Q: What does r2SCAN meta-GGA give for He_i diffusion in CuAl2 (#140) (at the highest saddle for diffusion along [001], He next to 4 Al and 4 Cu) (remark: rough, from a coarse k-mesh)?
A: The trace of the relaxation volume tensor is 18.9 Å^3.

Q: What does HSE06 hybrid DFT give for Mn on Ge's site in rutile GeO2 (P42/mnm) (in its lowest form at each charge) (remark: not checked against measurements)?
A: The relaxation volume (charge state -1, electron reservoir at the VBM) is 5.8 Å^3 and the relaxation volume in charge state -1 with the Fermi level at the conduction band minimum is -2.6 Å^3.

Q: What does DD-r2SCAN give for the N–O complex (N_i–O_i) in 4H-SiC (#186) (in its lowest form at each charge) (remark: not checked against measurements)?
A: The relaxation volume (charge state -1, electron reservoir at the VBM) is 17.0 Å^3, the relaxation volume in charge state -1 with the Fermi level at the conduction band minimum is 16.5 Å^3, the linear strain dependence of the formation energy under in-plane biaxial tension on (001), defect charge -1, Fermi level pinned at the valence band edge is -398 meV/%, the minimum ∂E_form/∂ε over orientations, uniaxial tension along [100] with lateral relaxation, charge state -1, Fermi level at E_v is -196 meV/% and the max. dE_f/dε over orientations (uniaxial stress ∥ [100], tensile ε > 0, q = -1, E_F = E_VBM) is -84 meV/%.

Q: What does HSE06 hybrid DFT give for Cl on O's site next to interstitial H in monoclinic ZrO2 (P21/c) (in its lowest form at each charge) (remark: not checked against measurements)?
A: The relaxation volume (charge state -1, electron reservoir at the VBM) is 7.2 Å^3 and the relaxation volume in charge state -1 with the Fermi level at the conduction band minimum is 7.7 Å^3.